## PbCd2SeTe2 [Cm], neutral Cd vacancy (site 4 of 4), 36-atom cell
r2SCAN results
mean outward shift of the defect site's first shell of neighbours: -0.117 Å
largest shift of a host atom: 0.246 Å

## In2Ga3As3Sb2 [Cm], neutral gallium-on-antimony antisite (GaSb) (next to 3 Ga and 1 In), 30-atom cell
PBEsol results
mean outward shift of the defect site's first shell of neighbours: -0.166 Å
largest shift of a host atom: 0.173 Å

## W3MoS4Se4 [P3m1], neutral sulfur-on-selenium antisite (SSe) (site 3 of 4), 36-atom cell
PBE+D3(BJ) results
mean outward shift of the defect site's first shell of neighbours: -0.033 Å
largest shift of a host atom: 0.034 Å

## indium gallium aluminum phosphide In2Ga4AlP7 [Imm2], neutral phosphorus-site vacancy (VP) (site 4 of 7), 28-atom cell
PBEsol results
mean outward shift of the defect site's first shell of neighbours: -0.206 Å
largest shift of a host atom: 0.950 Å

## mercury indium aluminum telluride HgInAlTe4 [I-4], neutral aluminum-on-indium antisite (AlIn), 35-atom cell
PBEsol results
mean outward shift of the defect site's first shell of neighbours: -0.161 Å
largest shift of a host atom: 0.162 Å

## Al2In2GaP5 [Pm], neutral In vacancy (site 4 of 4), 40-atom cell
PBE results
mean outward shift of the defect site's first shell of neighbours: -0.091 Å
largest shift of a host atom: 0.324 Å

## niobium titanium silicide NbTi3Si4 [Pmmm], neutral silicon-site vacancy (VSi) (next to 4 Si and 8 Ti), 32-atom cell
r2SCAN results
mean outward shift of the defect site's first shell of neighbours: -0.024 Å
largest shift of a host atom: 0.311 Å

## In3AlP3Sb [Amm2], neutral indium-on-antimony antisite (InSb), 32-atom cell
PBE results
mean outward shift of the defect site's first shell of neighbours: 0.012 Å
largest shift of a host atom: 0.158 Å

## WMoS2Te2 [P3m1], neutral molybdenum-site vacancy (VMo), 24-atom cell
rev-vdW-DF2 results
mean outward shift of the defect site's first shell of neighbours: -0.048 Å
largest shift of a host atom: 0.157 Å

## Ba2ZnGe2O7 [P-42_1m], neutral oxygen-site vacancy (VO) (next to 1 Ge), 24-atom cell
r2SCAN results
mean outward shift of the defect site's first shell of neighbours: -0.102 Å
largest shift of a host atom: 0.140 Å

## ordered Cd0.5Zn0.5Se [Pmc2_1], neutral selenium-site vacancy (VSe) (site 2 of 2), 32-atom cell
PBE results
mean outward shift of the defect site's first shell of neighbours: -0.078 Å
largest shift of a host atom: 0.727 Å

## Ge2N2O [Cm], neutral oxygen-site vacancy (VO), 30-atom cell
PBEsol results
mean outward shift of the defect site's first shell of neighbours: -0.264 Å
largest shift of a host atom: 0.306 Å

## alpha-LiH2N, neutral lithium-site vacancy (VLi) (4-fold site), 32-atom cell
PBEsol results
mean outward shift of the defect site's first shell of neighbours: 0.132 Å
largest shift of a host atom: 0.417 Å

## scandium lead tantalum oxide ScPb2TaO6 [Amm2], neutral lead-site vacancy (VPb), 30-atom cell
PBEsol results
mean outward shift of the defect site's first shell of neighbours: 0.243 Å
largest shift of a host atom: 0.647 Å

## Co-Pd compound Co5Pd [Cm], neutral palladium-on-cobalt antisite (PdCo) (site 2 of 5), 36-atom cell
PBEsol results
mean outward shift of the defect site's first shell of neighbours: 0.047 Å
largest shift of a host atom: 0.079 Å

## Sc2AlN3 [I4/mmm], neutral Sc vacancy, 30-atom cell
PBE results
mean outward shift of the defect site's first shell of neighbours: 0.132 Å
largest shift of a host atom: 0.351 Å